First-principles data

The etch step (*O)3Si(OSi(CH3)3) + HF(g) + HF(g) → (*O)3SiF + HF(g) + Si(CH3)3(OH)(g) (HF replacing OSi(CH3)3, with a second HF as the proton's relay) on amorphous SiO2 with 2.1 OSiMe3 and 2.1 OH per nm² (at the Si that starts bonded to O at 1.59, O at 1.61, O at 1.65 and O at 1.65 Å, whose 1.59 Å bond breaks, 1.45 nm² cell) was studied in HSE06-D3(BJ)//r2SCAN+rVV10 (remark: r2SCAN+rVV10 missed its lab check on barriers; one patch of a glass that a learned potential made; one site of one small amorphous model), where its E$_{act}$ (adsorbed reactants → TS) equals 1.03 eV, its transition state energy E$_{TS}$ referenced to the free reactants equals 0.15 eV and its largest forward energy span between any two states of the reaction profile, including desorption equals 1.13 eV.

An aluminum vacancy defect next to an interstitial nitrogen atom in Al$_{3}$Ni [Pnma, #62] (Al vacancy at Wyckoff 8d) was studied in RPBE (remark: not checked against measurements; a lower pair with a displaced host atom isn't counted; only metastable, as the same atoms are lower as a pair), where its ΔE$_{f}$ relative to the most stable N site (Al-rich limit set by E$_{f}$ = 0 for a native defect) equals 2.52 eV, its ΔE$_{f}$ relative to the most stable N site (Ni-rich limit set by E$_{f}$ = 0 for a native defect) equals 1.19 eV and its ΔE$_{f}$ relative to the most stable N site (midpoint chemical potentials) equals 1.48 eV.

Within r2SCAN+rVV10, an unsupported 8-cation-layer (011) slab cleaved from ferroelectric o-ZrO$_{2}$ (Pca21) (polar along c, each face carrying 3 H$_{2}$O per 38 Å² cell, with 1 H⁺ fewer on the positive face and 1 more on the negative face) (remark: not checked against measurements) is found to have a diagonal component of the surface stress tensor along the 5.27 Å cell edge (tension positive) of -0.23 N/m, a surface stress in the in-plane direction orthogonal to the 5.27 Å edge of the surface cell (positive values tensile) of 1.29 N/m and an absolute off-diagonal component of the surface stress tensor, with one axis along the 5.27 Å cell edge of 0.10 N/m.

Within LC-ωPBE-D3(BJ)/SMD//B3LYP-D4, the aqueous oxidation of the Si-H bond of Si(SiH3)F2-H (a cluster model of silicon) by ClO⁻ (3 further explicit waters, etchant at 1 mol/L, multistep oxidation) (remark: this method missed its lab check; no saddle was found, so a constrained structure stands in for it) is found to have a ΔG$_{TS1}$ relative to the sum of the isolated reactants (Si–O bond making, T = 25 °C) of 39.0 kJ/mol.

Within HSE06 on r2SCAN geometries, an O atom (bonded to 3 Ga at 1.84 to 1.94 Å) in amorphous GaZnO_x (Ga/Zn = 5/1) (non-defective cell, melt-quench realization 5) (remark: such values missed their lab check; a learned potential made the glass) is found to have a ¹⁷O quadrupolar coupling constant C_Q of 5.63 MHz.

Within r2SCAN+rVV10//rev-vdW-DF2, AlH2(dmap) adsorbed on Al-terminated Ni2Al3(10-11) (dmap: 1-dimethylamino-2-propoxide) (remark: the same calculation in rev-vdW-DF2 missed its lab check) is found to have an adsorption energy (negative values indicate binding) of -2.91 eV and a formation energy E$_{f}$ with respect to solid aluminum and gaseous CH$_{4}$, H$_{2}$O, NH$_{3}$ and H$_{2}$ of 1.38 eV.

Within DD-r2SCAN, a calcium-on-indium substitution in bixbyite In$_{2}$O$_{3}$ [Ia-3, #206] (In site in a shell of 6 O, mean radius 2.18 Å, charge states 0 and -1 with net moments of 1 μB and 0 μB respectively) (remark: the same atoms are lower as another defect; the host also self-traps holes; such values missed their lab check) is found to have a vertical optical transition energy for hole ionization at q = 0 of 2.52 eV.

gaseous BiOF (name: fluorooxobismuth) was studied in G0W0@ωB97X-D3(BJ)//ωB97X-D3(BJ) (remark: not checked against measurements), where its binding energy of occupied level 8, counted from the highest, with levels of like energy grouped equals 34.8 eV.

Within PBE0-D3(BJ)/SMD//B3LYP-D4, aqueous-phase oxidative attack of H$_{2}$O$_{2}$ on the Ge–Ge bond of a GeH$_{2}$(GeH$_{3}$)-GeH$_{3}$ cluster representing germanium (microsolvated by 4 additional waters, 1 mol/L etchant, concerted oxidation) (remark: this method missed its lab check; another saddle is lower in this method; ωB97M-V's barriers for Ge and SiGe are far above those from measured etch rates) is found to have an overall free-energy barrier ΔG‡ (25 °C, largest climb from the reactants or any earlier minimum) of 155.7 kJ/mol and a per-bond log10 TST rate (rate in s⁻¹) for 1 M etchant at T = 25 °C of -14.5.

A nitrogen-on-oxygen substitution next to an indium-on-zinc substitution in ZnO (charge +1, spin 1/2, about C1 symmetry, nucleus: O with 4 Zn at 1.97 to 1.99 Å, 3.12 Å from the atom with the most spin) was studied in PBEsol on HSE06 geometries, where its ¹⁷O A$_{iso}$ equals -7.58 MHz, its anisotropic part b of the ¹⁷O hyperfine interaction (A∥ = a$_{iso}$ + 2b) equals -9.17 MHz, its eQV_zz/h at the ¹⁷O nucleus equals -0.63 MHz and its Voronoi spin population of the atom equals 0.056 electrons.

Nb on Si's site in 4H-SiC [P63mc] (4H polytype, quasi-cubic (k) Si site, neutral, 1 unpaired electron, 1e20 defects/cm³) was studied in r2SCAN + T-matrix and Boltzmann transport (remark: this method missed its lab check; leaves out scattering by the defect's spin or reorientation; rough, as its electronic state depends on the k-points; the force constants are rough), where its avg. phonon-defect scattering rate (ΔIFC only, f = 2 THz) equals 0.42 ns⁻¹, its avg. phonon-defect scattering rate (ΔIFC only, f = 3 THz) equals 2.6 ns⁻¹, its avg. phonon-defect scattering rate (ΔIFC only, f = 4 THz) equals 13 ns⁻¹, its avg. phonon-defect scattering rate (ΔIFC only, f = 6 THz) equals 230 ns⁻¹, its avg. phonon-defect scattering rate (ΔIFC only, f = 8 THz) equals 110 ns⁻¹ and its avg. phonon-defect scattering rate (ΔIFC only, f = 12 THz) equals 61 ns⁻¹.

Within r²SCAN, CdTe [F-43m, #216] (triaxial tension, σ$_{1}$ = σ$_{2}$ = σ$_{3}$) is found to have a stress under hydrostatic tension at 0.8% mean linear strain of 0.91 GPa, a stress under hydrostatic tension at 2% mean linear strain of 2.09 GPa, a stress under hydrostatic tension at 4% mean linear strain of 3.62 GPa, a stress under hydrostatic tension at 6% mean linear strain of 4.70 GPa, a stress under hydrostatic tension at 8% mean linear strain of 5.44 GPa and a stress under hydrostatic tension at 10% mean linear strain of 5.91 GPa.

Within r²SCAN, cleavage fracture on a (111) plane decorated with In_Ir substitutional defects in Ir [Fm-3m, #225] (In in the uncleaved crystal, In areal density 3.91 nm⁻², i.e. 1 per 4 primitive 2D cells, uncharged cell, interlayer spacing 2.22 Å at the cut) is found to have an In Bader charge of 1.11 e, a minimum In-Ir distance of 2.718 Å and a length increase ΔL perpendicular to the sheet of 0.11 Å.

Within RPBE on r2SCAN geometries, an iron-on-tantalum substitution in TaN [P-6m2, #187] (remark: not checked against measurements) is found to have a dissolution energy of Fe with elemental bulk Fe and Ta as reference states of 2.48 eV.

A fluorine-on-oxygen substitution next to a calcium-on-yttrium substitution in C-type Y$_{2}$O$_{3}$ (charge 0, on the Y site with 6 O at 2.28 Å, atom: F with 3 Y at 2.33 to 2.46 Å, 1 Ca at 2.43 Å and 4 O at 2.86 to 2.99 Å, part of the defect) was studied in HSE06 ΔSCF on r2SCAN geometries (remark: such values missed their lab check, which had only other elements), where its ΔE$_{B}$(F 1s) relative to F_O (q = +1) equals -0.47 eV.

Within HSE, Sn on Hf's site next to interstitial N in monoclinic HfO2 [P21/c] (charge +2, spin 1/2, about C1 symmetry, nucleus: Sn with 6 O at 2.03 to 2.29 Å, part of the defect, 3.3 Å from the atom with the most spin) (remark: the isotropic part lacks core polarization) is found to have an isotropic ¹¹⁹Sn hyperfine coupling constant A$_{iso}$ of -39.1 MHz and an A$_{dip}$(¹¹⁹Sn) (A∥ = A$_{iso}$ + 2A_dip) of -4.89 MHz.

Within r²SCAN, a Ga atom (bonded to 4 O; 3.39 Å from the defect) at an O vacancy (charge +2; the missing O was bonded to 2 Ga and 1 Zn; nearest metals Ga at 2.0 Å, Ga at 2.3 Å, Zn at 2.5 Å, Ga at 3.1 Å and Ga at 3.4 Å) in amorphous GaZnO_x (Ga/Zn = 2/1) (remark: not checked against measurements; a learned potential made the glass; includes a lasting rearrangement of the glass; without the cell's charged background, about 0.2 eV higher per unit of positive charge; with the core hole its sign may differ) is found to have a Ga 1s binding energy shift in the initial-state approximation, relative to the Ga mean in the pristine film of 0.37 eV and an initial-state Ga 1s core-level binding energy shift relative to the same atom in the defect-free structure of -0.20 eV.

K on In's site in ZnInGaO4 [R3m] (ordered model, charge -2, no free-carrier scattering, 1e20 defects/cm³, 300 K, relaxation-time approximation) was studied in PBEsol (partly with r2SCAN force constants) + T-matrix and Boltzmann transport (remark: the same calculation in r2SCAN missed its lab check on dopants that give free carriers; the defect's scattering is probably a little low; the real, disordered material conducts heat much less well), where its vibrational frequency below which modes carry 50% of the phonon heat flux equals 1.6 THz and its phonon mean free path at 50% cumulative thermal conductivity equals 180 nm.

An interstitial hydrogen atom next to a magnesium-on-titanium substitution in tetragonal SrTiO$_{3}$ [I4/mcm, #140] (charge 0, spin 1/2, about C1 symmetry, nucleus: O with 2 Ti at 1.92 to 2.05 Å and 2 Sr at 2.66 to 2.69 Å, 2.55 Å from the atom with the most spin) was studied in HSE (remark: this charge is never the stable one; some of the distortion may be the host's own), where its ¹⁷O A$_{iso}$ equals -21.3 MHz, its anisotropic part b of the ¹⁷O hyperfine interaction (A∥ = a$_{iso}$ + 2b) equals -23.2 MHz, its eQV_zz/h at the ¹⁷O nucleus equals -2.54 MHz, its asymmetry parameter η equals 0.61, its Voronoi spin population of the atom equals 0.139 electrons and its site-projected net spin of s character (PAW sphere) equals 0.004 electrons.

Within r2SCAN+rVV10//rev-vdW-DF2, the reaction Zr(CH3NCH2)(N(CH3)2)* → Zr(N(CH3)2)* + CH3NCH2* on Al-terminated D023-ZrAl3(110) (remark: this method puts whole depositions too far uphill) is found to have an energy change of the surface reaction, each species adsorbed on its own of 1.08 eV.

Within HSE06 on r2SCAN geometries, a Zn atom (bonded to 4 O; 3.78 Å from the defect) at an O vacancy (charge 0; the missing O was bonded to 1 In and 3 Zn; nearest metals In at 1.9 Å, Zn at 2.0 Å, Zn at 2.3 Å, Zn at 2.4 Å and In at 2.9 Å) in amorphous In-Zn oxide (In:Zn = 1:1) (remark: such values missed their lab check; a learned potential made the glass; it may ionize in a larger cell) is found to have a ⁶⁷Zn NMR quadrupolar coupling parameter C_Q of -32.4 MHz.

Within r²SCAN, Mg on In's site next to Si on In's site in zinc-blende InP [F-43m] (charge 0, Cs symmetry, local vibrational mode: the 8th highest of 12 found about its light atoms, in a phonon gap) (remark: further local modes may be missing) is found to have a fraction of the mode's kinetic energy on a P atom 2.28 Å from the defect's Si atom of 0.19, a fraction of the mode's kinetic energy localized on the defect's Mg atom of 0.18, a fraction of the mode's kinetic energy localized on the defect's Si atom of 0.16, a fraction of the mode's kinetic energy on a P atom 2.31 Å from the defect's Si atom of 0.08, a fraction of the mode's kinetic energy on a P atom 2.54 Å from the defect's Mg atom of 0.04 and a greater of the fractional contributions to the mode kinetic energy from the 2 P neighbours 2.32 Å away from the Si of the defect of 0.04.

Within HSE06 on r2SCAN geometries, a Zn atom (bonded to 4 O at 1.92 to 2.12 Å) in amorphous GaZnO_x (Ga/Zn = 1/1) (non-defective cell, melt-quench realization 7) (remark: such values missed their lab check; a learned potential made the glass) is found to have a ⁶⁷Zn NMR quadrupolar coupling parameter C_Q of -21.2 MHz.

Within r²SCAN, O diffusion along the Σ = 9 (221)[1-10] symmetric tilt boundary in body-centered cubic Mo (remark: this method missed its lab check) is found to have a relative energy of substitutional O, referenced to the most stable O state there of 0.38 eV and an energy of the O interstitial relative to the lowest-energy O configuration there of 0.00 eV.

Within HSE, an O atom (bonded to 1 Al at 1.88 Å, 1 Zn at 1.94 Å and 1 In at 2.11 Å; bonded to the added Al; 1.3 Å into the amorphous In3GaZn2O8 from the interface) at Al on In's site with added H (charge +1; 0.6 Å into the amorphous In3GaZn2O8 from the interface) in a stack of a-HfO$_{2}$ on a-In$_{3}$GaZn$_{2}$O$_{8}$ (remark: one small model of the interface) is found to have an O IAO charge (ground state) of -0.99 e.

Within r2SCAN + harmonic transition-state theory, a Ga dangling bond back-bonded to three As atoms near the HfO$_{2}$/GaAs(110) interface (1.0 Å into the GaAs from interface 1, the upper (110) face of GaAs against HfO2, total charge 0, reaction: Ga-H → bare Ga + H in a nearby bond) (remark: one path at one site in one model; the bonds that change differ from those named; only H's modes are counted; no tunnelling; not checked against measurements) is found to have a k$_{H}$/k$_{D}$ for the forward reaction at 125 °C of 1.7, a k$_{H}$/k$_{D}$ for the forward reaction at 400 °C of 1.5, a ratio of reverse rate constants for H and D, k$_{r}$(H)/k$_{r}$(D), at 125 °C of 1.8 and a ratio of reverse rate constants for H and D, k$_{r}$(H)/k$_{r}$(D), at 400 °C of 1.6.

Within HISS, interstitial O near the interface of Si2N2O on Si(001) (0.6 Å into the Si from interface 2, bonded to 2 Si at charge 0, bonded to 2 Si at charge -2) (remark: one site in one model; shallow levels aren't counted; the defect moves or rebonds away from this site) is found to have a stable defect charge state q from VBM to CBM of Si of 0.00 e.

the fluorine-on-oxygen substitutional defect in amorphous indium-gallium-zinc oxide (In:Ga:Zn molar ratio of 3:1:2) (site-averaged value) was studied in HSE (remark: a learned potential made the glass; not checked against measurements; a lower hop is often missed; one hop doesn't show how mobile it is; the sites that gave a value needn't be typical), where its minimum migration barrier for a single F hop in the +1 charge state equals 1.17 eV.

gaseous SnCl2(NMe3) (name: dichloro(trimethylamine)tin) was studied in G0W0@ωB97X-D3(BJ)//ωB97X-D3(BJ) (remark: not checked against measurements), where its binding energy of occupied level 2, counted from the highest, with levels of like energy grouped equals 10.5 eV, its binding energy of occupied level 3, counted from the highest, with levels of like energy grouped equals 10.7 eV, its binding energy of occupied level 4, counted from the highest, with levels of like energy grouped equals 10.8 eV, its binding energy of occupied level 5, counted from the highest, with levels of like energy grouped equals 11.2 eV, its binding energy of occupied level 6, counted from the highest, with levels of like energy grouped equals 11.5 eV and its binding energy of occupied level 7, counted from the highest, with levels of like energy grouped equals 12.0 eV.

the reaction SiH3Cl* → SiH3* + Cl* on Si-terminated PtSi(011) (axes b < a < c) precovered with 15.8 Si per nm² (1.58 nm² cell) was studied in r2SCAN+rVV10//rev-vdW-DF2 (remark: not checked against measurements; the surface itself rearranges; the layer rearranges into a lower form than its reference; the search may have missed a lower arrangement of the layer), where its energy change of the surface reaction, each species adsorbed on its own equals -1.19 eV.

BAs [F-43m, #216] (under equibiaxial tensile strain in the (100) plane, relaxed along the normal) was studied in HSE06 on r2SCAN geometries (remark: on a coarse k-mesh that may miss the band edges), where its bandgap at the r2SCAN peak stress equals 0.00 eV.

SiH(CH$_{3}$)$_{3}$ adsorbed on Ru(0001) already carrying 9.8 O adatoms per square nanometre (1.02 nm² of surface per periodic cell) was studied in rev-vdW-DF2, where its shortest H-Ru distance (adsorbate H, surface Ru) equals 1.75 Å, its r(C–Si) within the adsorbate equals 1.86 Å and its r(Si–H) within the adsorbate equals 1.59 Å.